We ran HSE06 + spin-orbit coupling on Au3 P11 (space group Cm) and found that its intrinsic thermopower at 600 K with a scattering rate proportional to the density of states is 806 μV/K and its intrinsic thermopower at 900 K with a scattering rate proportional to the density of states is 555 μV/K.

We ran r²SCAN on Ho1 Re2 (space group P63/mmc) and found that its average phonon frequency of the Ho atoms is 124 cm-1 and its average phonon frequency of the Re atoms is 129 cm-1.

When p-type transport in 3R-MoTe2 (space group R3m) is calculated with r2SCAN + spin-orbit coupling (remark: The undoped crystal's own electrons and holes change the coefficient by 10 μV/K or more up to 10¹⁹ per cm³ at 900 K, and the second set's often at heavier doping and lower temperature too. Those values hang on the gap, and on giving electrons and holes the same relaxation time. r2SCAN usually makes a gap too narrow. HSE06 gives these bands a gap of 1.18 eV), the Seebeck coefficient (1e+18 cm⁻³ doping, 900 K) is 50 μV/K, the Seebeck coefficient (1e+19 cm⁻³ doping, 900 K) is 503 μV/K, the Seebeck coefficient (1e+20 cm⁻³ doping, 900 K) is 358 μV/K and the Seebeck coefficient (1e+21 cm⁻³ doping, 900 K) is 176 μV/K.

We ran r²SCAN on Nb2RuPtSn2 (space group I-42d) (at 300 K) and found that its lattice thermal conductivity (κ_l) along [100] is 12 W/(m·K), its κ_L along b is 12 W/(m·K) and its lattice part of the thermal conductivity along c is 12 W/(m·K).